crystal & system & theory & remark & result \\
\hline
sphalerite-type ZnS(110) with one H$_{2}$S for each top-layer Zn, one third of them dissociated into SH and H & O atom (in HO2; bonded to H and O; donating an H bond to S) of reacted O3 (split into HO2 (with H from the slab, on S) and HOS (with SH from the slab, on Zn)), coverage 0.82 per nm² & r2SCAN ΔSCF on r2SCAN+rVV10 geometries & not checked against measurements; the surface is metastable, as it has a lower form; other products may be lower & initial-state part of the O 1s shift (relative to O bonded to 2 O in gaseous O3) -6.32 eV \\
Si$_{0.5}$Ge$_{0.5}$(100) with all dimers as OH–Si–Ge–H, alternating in orientation along the row & O atom (in CO; bonded to C) of reacted CO (inserted into a surface Ge-Si bond), coverage 0.82 per nm² & r2SCAN ΔSCF on r2SCAN+rVV10 geometries & not checked against measurements; one random arrangement of the alloy; other products may be lower & initial-state contribution to the oxygen 1s chemical shift from oxygen bonded to carbon in CO vapour -2.37 eV \\
clean hexagonal La$_{2}$O$_{3}$(0001) & O atom (bonded to C, and to 2 La of the surface) of intact adsorbed acetic acid, coverage 0.83 per nm² & r2SCAN ΔSCF on r2SCAN+rVV10 geometries & not checked against measurements; at best metastable, as a reacted form is lower & initial-state contribution to the oxygen 1s chemical shift from oxygen bonded to carbon in AcOH vapour -1.16 eV \\
bare In$_{0.5}$Ga$_{0.5}$As(110) surface & O atom (bonded to C, and to Ga of the surface) of intact adsorbed acetic acid, coverage 0.69 per nm² & r2SCAN ΔSCF on r2SCAN+rVV10 geometries & not checked against measurements; the alloy is an ordered stand-in & initial-state contribution to the oxygen 1s chemical shift from oxygen bonded to carbon in AcOH vapour 1.89 eV \\
α-cristobalite SiO$_{2}$(101) surface with 4.9 single silanol groups per nm² & surface O atom (bonded to Si, and to Ge of the adsorbate; 0.1 Å above the adsorbate-free surface's top heavy atom) beside the adsorbed product of the step O-Ge(OEt)3* + Sb(SiMe3)3 → O-Ge(OEt)2(Sb(SiMe3)2)* + SiMe3(OEt) (earlier: Ge(OEt)4 binds at O-H and loses OEt as EtOH), coverage 0.61 per nm² & r2SCAN ΔSCF on r2SCAN+rVV10 geometries & its lab check passed, but had no case like this; the product may have lower forms & initial-state O 1s chemical shift referenced to the substrate signal -0.05 eV \\
In$_{2}$O$_{3}$(111) (bixbyite, hydroxylated, bridging OH: 3.4 nm⁻²) & O atom (in C2H6InO3; bonded to C and O) of the adsorbed product of the step O-InMe2* + O3 → O-InMe(CH2-OOOH)* (earlier: InMe3 binds at O-H and loses Me as CH4), coverage 0.56 per nm² & r2SCAN ΔSCF on r2SCAN+rVV10 geometries & its lab check passed, but had no case like this; the product may have lower forms & initial-state O 1s chemical shift referenced to the substrate signal 3.21 eV \\